DFT results

We ran DFT-PBEsol on neutral Y$_{\mathrm{Sc}}$ in tetragonal YSc$_{2}$GaN (P4/mmm) (relative to the pure elements, supercell of 30 atoms) and found that its energy of formation is 0.40 eV.
When A15 V$_{3}$Sn is calculated with DFT-HSE06, the electronic density of states near the Fermi level (within about 0.4 eV) is 0.865 states/eV per atom.
We ran MVS on the (010) surface of HfAuN (Pmmn) (10.1 Å film) and found that its electron work function is 3.79 eV.
When RuCo4Al4Si (Amm2) is calculated with PET-OMat-S (machine-learned potential), the G$_{H}$ is 107.2 GPa, the polycrystalline Young's modulus (Hill) is 270.2 GPa, the maximum phonon frequency at Γ (simulation cell) is 422.2 cm-1, the excess enthalpy over a mechanical mixture of Cmmm RuCo$_{4}$Al$_{5}$ and Cmmm RuCo$_{4}$Si$_{5}$ is -37.23 meV per atom, the VRH Poisson's ratio is 0.260 and the v$_{L}$ (polycrystal) is 7.059 km/s.
When In substituting for Al in UNi4Al (F-43m) (1 in 4) is calculated with DFT (LDA), the energy of substitution is 0.66 eV.
We ran DFT-PBEsol on the (100) surface of tetragonal MgAg$_{2}$TiSe$_{4}$ (I-4) (thickness t = 11.8 Å) and found that its conduction band minimum below the vacuum level is 4.67 eV.
When hexagonal Y$_{3}$PtAu$_{2}$In$_{3}$ (P-62m) is calculated with DFT-PBEsol, the electronic density of states near the Fermi level (within about 0.2 eV) is 0.466 states/eV per atom.
We ran DFT-PBEsol on tetragonal YSc$_{2}$Al (P4mm) and found that its C$_{13}$ is 55.57 GPa, its C$_{33}$ is 74.66 GPa, its C$_{44}$ is 58.01 GPa, its VRH Poisson's ratio is 0.276, its v$_{L}$ (polycrystal) is 5.284 km/s and its v$_{t}$ (polycrystal) is 2.941 km/s.
We ran HSE12 on the (010) surface of orthorhombic CsRbPdSe$_{2}$ (Imm2) (thickness t = 11.4 Å) and found that its calculated band gap is 1.32 eV.
When monoclinic AgSn$_{2}$As$_{3}$ (Cc) is calculated with DFT-PBEsol, the formation enthalpy is 0.02 eV per atom.
When a neutral Ge vacancy (site 5 of 8) in SnGe8C (Cm) (30-atom cell, from the pure elements) is calculated with DFT-r2SCAN (remark: doubtful: the cells may differ in a second way, such as a distortion that only some of them made, so their differences needn't come from the stated change), the energy of formation is -0.01 eV.
When a (0 0 1)-oriented surface of barium hexafluorostannate (BaSnF6) (Fm-3m) (thickness t = 13.6 Å) is calculated with DFT-r2SCAN, the surface formation energy is 0.25 J m-2.
We ran DFT-HSE06 on the (101) surface of tetragonal TaWSi$_{4}$ (P4/mmm) (thickness t = 12.0 Å) (remark: doubtful: it includes the strain energy of another functional's geometry) and found that its surface formation energy is 2.40 J m-2.
When Zr4Pt2NiPd (Pm) is calculated with N12, the formation enthalpy is -0.79 eV per atom.
We ran DFT-r2SCAN on the (100) surface of orthorhombic K$_{2}$PtSb$_{2}$ (Cmcm) (thickness t = 6.9 Å) and found that its ionisation energy is 2.67 eV.
When tetragonal IrNi$_{2}$Ge$_{2}$Si (P4mm) is calculated with DFT-r2SCAN, the electronic density of states near the Fermi level (within about 0.4 eV) is 0.512 states/eV per atom, the G$_{H}$ is 53.52 GPa, the polycrystalline Young's modulus (Hill) is 145.4 GPa, the C$_{11}$ is 219.8 GPa, the C$_{12}$ is 133.6 GPa and the C$_{13}$ is 142.1 GPa.
When monoclinic TiCuAl$_{2}$ (Cm) is calculated with mBEEF, the electronic density of states near the Fermi level (within about 0.4 eV) is 0.617 states/eV per atom.
We ran DFT-PBEsol on the (0001) surface of hexagonal NiSn$_{3}$ (P6$_{3}$/m) (thickness t = 4.0 Å) and found that its electron work function is 4.28 eV.
When a 2D sheet of monoclinic PbCdBr$_{2}$I$_{2}$ (C2/m) (1L) is calculated with r²SCAN+rVV10, the conduction band minimum below the vacuum level is 3.68 eV.
When orthorhombic Sr$_{2}$TaTiNi$_{2}$As$_{4}$ (C222) is calculated with DFT-r2SCAN, the calculated band gap is 0.00 eV.
When monoclinic Bi$_{2}$STeI$_{2}$ (Pm) is calculated with r²SCAN+D3(BJ), the m$_{e}$* is 0.29 m_e.
When the (100) surface of Ti2TaNb3 (P-1) (10.4 Å film) is calculated with DFT-r2SCAN, the mean NN distance is 2.686 Å, the vertical distance between the film's topmost and bottommost nuclei is 9.387 Å and the shortest interatomic distance is 2.556 Å.
We ran DFT-PBEsol on Sn$_{\mathrm{Ga}}$ in tetragonal Sc$_{2}$AgGa (P4/mmm) (1/8 substitution) and found that its energy of substitution is 0.07 eV.
We ran DFT-HSE06 on the (10-10) surface of trigonal Pb$_{2}$CdSe$_{3}$ (P-3m1) (thickness t = 14.6 Å) and found that its calculated lowest direct band-gap energy E$_{dir}$ is 1.475 eV.